DFT results

Task: estimate the vdW-DF2 result for Sr<sub>2</sub>ScBiO<sub>6</sub> (No. 123).
Answer: enthalpy of formation -2.63 eV atom⁻¹

Task: estimate the DFT (PBEsol) result for WZ indium(III) phosphide.
Answer: elastic stiffness coefficient c<sub>33</sub> 130.2 GPa, elastic stiffness coefficient c<sub>44</sub> 26.45 GPa, Poisson's ratio from the Hill-averaged bulk and shear moduli 0.294, Vickers hardness H<sub>V</sub> from an empirical formula 4.822 GPa, longitudinal wave velocity of the polycrystalline aggregate 4.786 km s⁻¹ and polycrystalline shear wave velocity 2.587 km s⁻¹
In the lab, InP (F-43m) shows a Poisson's ratio of 0.36, a longitudinal speed of sound of 5.13 km/s and a transverse speed of sound of 3.1 km/s. In the lab, InP (zincblende, F-43m) shows a Knoop hardness of 535 kgf/mm², or 5.25 GPa (300 K).

Task: estimate the PET-OMAD-S (machine-learned potential) result for Ti<sub>4</sub>CoAlN<sub>2</sub> (No. 187).
Answer: average volume per atom 12.0 Å^3/atom

Q: What does PBE+D3 give for BaO<sub>6</sub>BrCl (No. 9) (+2.4% (010) biaxial strain, out-of-plane dimension fixed)?
A: The calculated E<sub>g</sub>^dir is 4.015 eV.

Task: estimate the rSCAN result for WReSeTe<sub>3</sub> (No. 156).
Answer: DOS near E<sub>F</sub> (about ±0.2 eV) 0.492 states/eV per atom

Task: estimate the DFT (PBEsol) result for ScZnInO<sub>4</sub> (No. 160).
Answer: reciprocal of the direction-averaged inverse hole effective mass 1.922 m_e, Voigt–Reuss–Hill shear modulus 53.52 GPa, Young's modulus E in the Hill approximation 144.1 GPa, elastic stiffness coefficient c<sub>11</sub> 248.4 GPa and elastic stiffness coefficient c<sub>12</sub> 155.6 GPa

Q: What does PET-OMAD-S (machine-learned potential) give for Sn<sub>3</sub>TeSe<sub>3</sub>S<sub>2</sub> (No. 146)?
A: The frequency of the lowest Γ-point optical mode (negative values denote imaginary frequencies) is 58.75 cm⁻¹.

Q: What does DFT (PBEsol) give for HfSiO<sub>4</sub> (hafnium orthosilicate) (No. 119)?
A: The crystal density is 6.574 g cm⁻³, the mean nearest-neighbour (NN) spacing is 1.837 Å and the a is 3.732 Å.
Experiment gives HfSiO4 (hafnon, zircon type, I41/amd) a density of 7 g/cm³.

Task: estimate the LAK result for Ta<sub>2</sub>P<sub>3</sub> (No. 62) (remark: doubtful: it includes the strain energy of another functional's geometry).
Answer: enthalpy of formation -0.50 eV atom⁻¹

Task: estimate the DFT (r2SCAN) result for Mn<sub>3</sub>Ni<sub>2</sub>AgP<sub>3</sub> (No. 38).
Answer: DOS near E<sub>F</sub> (about ±0.2 eV) 0.657 states/eV per atom, spin polarisation of the electronic states near the Fermi level -31.37 % and maximum local spin moment 3.225 Bohr magnetons

Q: What does HSEsol give for Ge<sub>3</sub>Si (No. 187) ([0001] axis strained uniaxially by -1.5%)?
A: The calculated bandgap is 0.79 eV.

Q: What does DFT (r2SCAN) give for Hf4CN3 (C2/m) (+3% biaxial strain in the (001) plane)?
A: The DOS near E<sub>F</sub> (about ±0.2 eV) is 0.268 states/eV per atom.